{"formula": "HfO2:Mg (3.12 cat%) in the monoclinic P21/c phase with compensating V_O on 1.56% of sites", "case": "on a (111) polar-phase template at 0% epitaxial strain, in its own energetically favored orientation, one Hf31MgO63 quasirandom configuration", "xc": "r²SCAN+rVV10", "remark": "the monoclinic phase is strongly distorted", "⟨Z*⟩ of Mg [e]": 2.28, "⟨Z*⟩ of Hf [e]": 5.16, "⟨Z*⟩ of O [e]": -2.58}
{"formula": "polar orthorhombic (Pca21) Hf0.5Zr0.5O2 with Mg on 6.25% of the cation sites and compensating vacancies on 3.12% of the O sites", "case": "(001) film at 0% biaxial strain, one quasi-random Hf15Zr15Mg2O62 cell", "xc": "r²SCAN+rVV10", "⟨Z*⟩ of Mg [e]": 2.27, "⟨Z*⟩ of Hf [e]": 5.17, "⟨Z*⟩ of Zr [e]": 5.28, "⟨Z*⟩ of O [e]": -2.60}